* low-cristobalite SiO2(101) carrying 4.9 single silanol (≡Si–OH) sites per nm², etch step (*O)3Sn(OH) + HF(g) → (*O)3SnF + H2O(g) (HF replacing OH; Sn in place of the reacting Si atom), 1.63 nm² surface cell: rev-vdW-DF2//r2SCAN+rVV10 (remark: not checked against measurements) E_rxn (non-interacting products minus non-interacting reactants) -0.07 eV, reaction energy ΔEr (free reactants to adsorbed products, desorption excluded) -0.75 eV, desorption energy E_des of the volatile product 0.68 eV
* GeSi3 [P-4m2], Nb on Ge's site, an ordered alloy, with the pure elements as reservoirs: rev-vdW-DF2 with HSE06 band edges (remark: not checked against measurements) defect formation energy at mid-gap 3.06 eV, energetically most favorable charge state, Fermi level halfway between VBM and CBM 1 e
* 4H-SiC [P63mc], As on Si's site next to interstitial H, 4H polytype, charge 0, Cs symmetry, local vibrational mode: the highest of 3: r²SCAN ω_harm 1495 cm-1, harmonic frequency with the defect's H replaced by D 1094 cm-1
* gas-phase dissociation HfCpH3 → HfCpH2 + H: PBE0-D3(BJ)//ωB97X-D3(BJ) (remark: not checked against measurements) bond strength (BDE, 0 K) 3.22 eV
* Al(C2H5)3 adspecies on the Al termination of RuAl(100): rev-vdW-DF2 (remark: this method missed its lab check on binding energies) adsorption free energy in the harmonic approximation at 200 °C and 10 Pa -0.17 eV, adsorption free energy in the harmonic approximation at 300 °C and 10 Pa 0.14 eV, adsorption free energy in the harmonic approximation at 400 °C and 10 Pa 0.44 eV
* wurtzite GaN [P63mc], Ag on Ga's site, charge -2: r²SCAN on-site spring constant k_min of silver in the most compliant direction 5.6 eV/Å², Ag self-force constant in the principal direction of intermediate stiffness 5.6 eV/Å², on-site force constant of Ag along the stiffest direction 7.6 eV/Å²
* two-atom system of uncharged Tc and Pb in free space, pair potential normalized to the Coulomb repulsion of the bare nuclei, lowest electronic state obtained: scalar-relativistic r2SCAN (remark: not checked against measurements) V(r)/[Z₁Z₂e²/(4πε₀r)] at a separation of 0.9 Å 0.00826, V(r)/[Z₁Z₂e²/(4πε₀r)] at a separation of 1 Å 0.00581
* an interstitial N2 molecule in amorphous In-Ga oxide (In:Ga = 1:2), at a site beside a void where it rests at charge 0 as an N2 molecule, with N bonded to In at 2.56 Å, and N bonded to no metal, Fermi level at the conduction band minimum, against N2 gas: DD-PBE0 (remark: a learned potential made the glass; not checked against measurements; without dispersion; one site in one model) formation energy in charge state 0 1.24 eV
* Mn solute atom at the [001] symmetric tilt Σ5 (210) grain boundary in face-centred cubic Cu, substitutional at a Cu site 1.7 Å from the GB plane, one solute per 0.86 nm²: r²SCAN (remark: this method missed its lab check) E_seg vs. substitutional solute in bulk Cu (E_seg < 0: segregation favored) -0.21 eV
* WSi2 [I4/mmm], C11b structure, uniaxial compression along [110], all other stress components relaxed: r²SCAN (remark: not checked against measurements; approximate; only a few wavevectors were tested) soft-phonon-limited theoretical strength (true stress) 90.0 GPa, compressive engineering strain at first instability 14.1 %
* gas-phase ion-pair formation e⁻ + Ru(cod)(CO)2 → Ru(cod)(CO)⁻ + CO⁺ + e⁻, cod: 1,5-cyclooctadiene: r2SCAN-D4//ωB97X-D3(BJ) (remark: not checked against measurements) 0 K thermochemical threshold energy 14.91 eV
* InGaZnO4 [P2/m], O interstitial, Ga/Zn order: rows, defect charge: 0, site: O, coordination: 1 × Ga at 1.94 Å, 3 × In at 2.21–2.23 Å: r²SCAN Bader partial charge q on one oxygen atom lying 4.7 Å from the defect center -1.31 e, Bader partial charge q on one oxygen atom lying 4.8 Å from the defect center -1.31 e
* H2S precursor or reactant on an unpassivated β-Si3N4(10-10) surface, molecular adsorbate, areal density 0.76 nm⁻²: r2SCAN+rVV10 shortest bond from adsorbate S to surface Si 2.37 Å, largest Δr(S–H) upon adsorption 0.010 Å
* reaction of adsorbed BI with adsorbed H to form adsorbed HI and adsorbed B on molybdenum (321): rev-vdW-DF2 (remark: not checked against measurements) energy change of the surface reaction, each species adsorbed on its own 0.95 eV
* Pt4 cluster adsorbed on clean TiN(100), most stable configuration found, no reaction with the surface: PBEsol (remark: the same calculation in r2SCAN+rVV10 missed its lab check; a larger cell may hold a lower, longer shape; the program warned about an electronic state) average energy per atom needed to remove all atoms of the cluster from the surface to vacuum as free atoms 5.28 eV
* the gas-phase reaction HfCl3(OEt) → HfHCl3 + MeCHO: ωB97M(2)//PBE0-D3(BJ) (remark: not checked against measurements) reaction enthalpy at 298 K 270.3 kJ mol⁻¹
* amorphous In-Ga-Zn oxide (In:Ga:Zn = 2:1:3), O atom (bonded to 3 In and 1 Zn; 3.97 Å from the defect) at interstitial H (charge -1; as a hydroxyl; nearest metals Ga at 2.4 Å, Zn at 2.5 Å, Zn at 2.5 Å, In at 2.5 Å and Zn at 2.6 Å): HSE06 on r2SCAN geometries (remark: such values missed their lab check; a learned potential made the glass; it may ionize in a larger cell; metals trap two of the electrons, and in HSE06 such forms are almost never as stable as charge +1; includes a lasting rearrangement of the glass) ¹⁷O quadrupolar coupling constant C_Q 2.02 MHz
* hydroxylated (001) surface of monoclinic HfO2 with 7.6 bridging OH groups per nm², C atom (in C6H18N3Sn; bonded to 3 H and N; C-N 1.47 Å) of the adsorbed product of the step O-H* + Sn(NMe2)4 → O-Sn(NMe2)3* + HNMe2, at a coverage of 0.95/nm²: r2SCAN+rVV10 (remark: the product may have lower forms) length of the shortest carbon–hydrogen bond 1.09 Å, length of the longest carbon–hydrogen bond 1.10 Å, vertical distance above the highest heavy atom of the adsorbate-free surface 1.7 Å
* a-In2O3, In atom (neighbours O at 2.06, 2.11, 2.15, 2.21, 2.21 and 2.57 Å; nearest metal In at 3.20 Å; 2.77 Å from the defect) at interstitial H (charge +1; as a hydroxyl; nearest metals In at 2.6 Å, In at 2.6 Å, In at 2.8 Å, In at 2.8 Å and In at 3.5 Å): r2SCAN ΔSCF (remark: not checked against measurements; a learned potential made the glass; without the cell's charged background, about 0.2 eV higher per unit of positive charge) core-electron binding energy shift ΔCEBE of In 3d from the In mean in the defect-free film 0.07 eV
* beta-Ga2O3 [C2/m], N substituting for O complexed with an O vacancy, charge 0, spin 1/2, on the O site with 3 Ga at a mean 1.91 Å and the O site with 4 Ga at a mean 2.01 Å, about Cs symmetry, nucleus: O with 3 Ga at 1.84 to 1.96 Å, 3.52 Å from the atom with the most spin, mean of 2 alike: PBEsol on HSE06 geometries (remark: this charge is never the stable one) ¹⁷O A_iso -15.6 MHz, ¹⁷O axial hyperfine parameter b with A∥ = a + 2b -1.44 MHz, eQV_zz/h at the ¹⁷O nucleus 5.86 MHz, Voronoi atomic spin population ρ 0.014 electrons
* gaseous SbH2Cl, name: chlorodihydridoantimony: binary-encounter-Bethe (BEB) theory on Hartree-Fock orbitals with an ωB97M-V threshold (remark: not checked against measurements) electron-impact total ionization cross section (TICS) at 70 eV 8.46 Å², electron-impact total ionization cross section (TICS) at 100 eV 7.86 Å², electron-impact total ionization cross section (TICS) at 200 eV 5.82 Å², electron-impact total ionization cross section (TICS) at 500 eV 3.23 Å², electron-impact total ionization cross section (TICS) at 1000 eV 1.91 Å²
* Sb in place of one Ni atom 0.2 Å below the Al/Ni-terminated NiAl(110) surface, Sb relaxes off the site: rev-vdW-DF2 height of the antimony atom over the uppermost atoms of the pristine surface 1.41 Å, off-site displacement of Sb 1.61 Å, r(Sb–nearest Al) 2.88 Å, r(Sb–nearest Ni) 3.09 Å, Bader effective charge of Sb -0.65 e, maximal displacement magnitude among host atoms 0.11 Å
* gas-phase ion-pair formation e⁻ + ZnH(NEtMe) → Zn(NEtMe)⁺ + H⁻ + e⁻: r2SCAN-D4//ωB97X-D3(BJ) (remark: not checked against measurements) 0 K thermochemical threshold energy 9.81 eV
* monoclinic ZrO2 with 3.0 S-for-O substitutions per nm² on its originally clean (-111) facet, reaction O(surface) + 1/2 S2(g) → S(surface) + 1/2 O2(g), 1.33 nm² surface cell: rev-vdW-DF2//r2SCAN+rVV10 (remark: not checked against measurements) coverage-averaged reaction energy, 0 → this coverage 1.58 eV
* a 5-atom Pt cluster on Ag(111), lowest heaped or upright form: r2SCAN+rVV10 smallest Pt-Pt separation within the cluster 2.60 Å, shortest bond length to surface Ag 2.68 Å, Bader net charge on the supported cluster (positive = electron-deficient) -0.75 e, Hirshfeld-partitioned net spin moment on the supported cluster 2.7 μ_B, adhesion energy relative to the free cluster frozen in its supported geometry (positive = bound) 8.29 eV
* clean GaAs(001) β2(2×4), reaction Zn(CH3)2(g) → ZnCH3* + CH3* (dissociative adsorption) at the two atoms of one dimer (bare As and bare As), first-layer dimer, supercell area 2.55 nm²: transition-state theory on ωB97M-V//r2SCAN+rVV10 (remark: r2SCAN+rVV10 missed its lab check on barriers; a lower path may exist) log10 r (r in s⁻¹ per free site), from the gas phase at 1 Torr and 400 °C -9.2, log10 r (r in s⁻¹ per free site), from the gas phase at 1 Torr and 550 °C -7.1, log10 r (r in s⁻¹ per free site), from the gas phase at 1 Torr and 700 °C -5.5, log10 k (s⁻¹) for barrier crossing from the adsorbed state, 400 °C -2.0, log10 k (s⁻¹) for barrier crossing from the adsorbed state, 550 °C 0.6, log10 k (s⁻¹) for barrier crossing from the adsorbed state, 700 °C 2.4
* gaseous BCl(OiPr)⁻, in loosely held pieces, anion of: chloro(isopropoxo)boron: ωB97M-V//ωB97X-D3(BJ) lowest-energy spin multiplicity 1
* gaseous Al(CH3CH(CH2)CH3)2(Me-amd), 10 Pa in 100 Pa of N2, Me-amd: N,N'-dimethylacetamidinate: unimolecular rate theory on ωB97M-V//PBE0-D3(BJ) (remark: this method missed its lab check on main-group rates; faster routes may be missing) log₁₀ of the overall single-step unimolecular decomposition rate (s⁻¹) at 100 °C -18.2, log₁₀ of the overall single-step unimolecular decomposition rate (s⁻¹) at 200 °C -11.6, log₁₀ of the overall single-step unimolecular decomposition rate (s⁻¹) at 300 °C -7.2, log₁₀ of the overall single-step unimolecular decomposition rate (s⁻¹) at 400 °C -4.0, temperature needed for one-step unimolecular decomposition at a total rate of 0.01 s⁻¹ 475 °C
* atomic H adsorbed on Si-terminated TaSi2(10-12): r2SCAN+rVV10//rev-vdW-DF2 (remark: the same calculation in rev-vdW-DF2 missed its lab check) ΔEf (vs. H2(g)) -0.46 eV
* cleavage of the GaCl2–SiH3O bond in gas-phase GaCl2(OSiH3): ωB97M-V//ωB97X-D3(BJ) (remark: not checked against measurements) bond strength (BDE, 0 K) 4.34 eV
* zb-ZnO:Cd with Cd on 50% of cation sites, fully relaxed, single Zn24Cd24O48 SQS: PBEsol (remark: not checked against measurements) a-axis lattice constant 4.790 Å
* amorphous TiO2 film surface with an areal OH density of 4.1/nm², reaction O-H* + Ru(chd)(CO)3 → O-Ru(CO)3(chd·H)* (Ru(chd)(CO)3 = tricarbonyl(1,3-cyclohexadiene)ruthenium), 1.46 nm² supercell: ωB97M-V//r2SCAN+rVV10 (remark: not checked against measurements; one patch of a glass that a learned potential made) reaction energy from the separated reactants to the adsorbed products -1.03 eV